We ran HSE on the complex formed by a Zr substitutional on Hf and a W substitutional on Hf in monoclinic hafnium oxide (charge +1, spin 1/2, about C1 symmetry, nucleus: O with 1 W at 1.95 Å and 2 Hf at 2.12 to 2.21 Å, 1.95 Å from the atom with the most spin) and found that its isotropic ¹⁷O hyperfine coupling a is 0.32 MHz, its axial ¹⁷O hyperfine coupling b (A∥ = a + 2b) is -5.79 MHz, its quadrupole coupling eQVzz/h of ¹⁷O is -2.85 MHz, its field-gradient asymmetry η is 0.48, its net spin on the atom (in its Voronoi cell) is 0.035 electrons and its net p spin on the atom (in its PAW sphere) is 0.012 electrons. We ran HSE on a Se substitutional on O in α-alumina (charge +1, spin 1/2, about C2 symmetry, nucleus: O with 4 Al at 1.83 to 2.11 Å, 2.77 Å from the atom with the most spin, mean of 2 alike) (remark: this charge is never the stable one) and found that its isotropic ¹⁷O hyperfine coupling a is -5.86 MHz, its axial ¹⁷O hyperfine coupling b (A∥ = a + 2b) is -2.65 MHz, its quadrupole coupling eQVzz/h of ¹⁷O is 2.46 MHz, its field-gradient asymmetry η is 0.68, its net spin on the atom (in its Voronoi cell) is 0.014 electrons and its net s spin on the atom (in its PAW sphere) is 0.001 electrons. When the complex formed by a Cl substitutional on O and an Al substitutional on Zr in monoclinic zirconia (charge +1, spin 1/2, on the O site with 3 Zr at a mean 2.09 Å, about C1 symmetry, nucleus: O with 3 Zr at 2.06 to 2.17 Å, 2.65 Å from the atom with the most spin) is calculated with DD-PBE0 on HSE06 geometries (remark: this charge is never the stable one), the isotropic ¹⁷O hyperfine coupling a is -9.18 MHz, the axial ¹⁷O hyperfine coupling b (A∥ = a + 2b) is -12.1 MHz and the net spin on the atom (in its Voronoi cell) is 0.071 electrons. We ran DD-PBE0 on HSE06 geometries on the complex formed by a Ta substitutional on Hf and a La substitutional on Zr in HZO (space group No. 7) (polar orthorhombic phase, Hf and Zr in alternate (001) planes, charge +1, spin 1/2, about C1 symmetry, nucleus: O with 1 O at 2.07 Å, 1 Hf at 2.08 Å, 1 Zr at 2.12 Å and 1 La at 2.32 Å, with the most spin) (remark: a lower, rearranged state exists) and found that its isotropic ¹⁷O hyperfine coupling a is -55.7 MHz, its axial ¹⁷O hyperfine coupling b (A∥ = a + 2b) is -84.9 MHz, its quadrupole coupling eQVzz/h of ¹⁷O is -8.80 MHz and its net spin on the atom (in its Voronoi cell) is 0.517 electrons.